Simulation summary

Compound & Case & Method & Remark & Adsorption energy of the intact molecule, negative when bound [eV] \\
\hline
a-SiO$_{2}$ with a surface OH coverage of 4.1 per nm² & GeCl4 adsorbed, 1.45 nm² surface unit cell & rev-vdW-DF2//r²SCAN+rVV10 & not checked against measurements; one patch of a glass that a learned potential made; the reference surface relaxed to a lower form; the slab has a lower form & -0.56 \\